| crystal | symmetry | system | theory | remark | average Fermi velocity [10⁵ m/s] |
|---|---|---|---|---|---|
| RuPtGa2 | P4/mmm | - | r2SCAN meta-GGA | doubtful | 5.876 |
| CaLa3 | P-6m2 | on the lattice of CaY3 | r2SCAN meta-GGA | doubtful | 1.971 |
| NiMo | Pmma, No. 51 | - | DFT (PBEsol) | doubtful | 3.260 |
| Bi₂AsN | P4/mmm, No. 123 | - | DFT (PBEsol) | doubtful | 5.096 |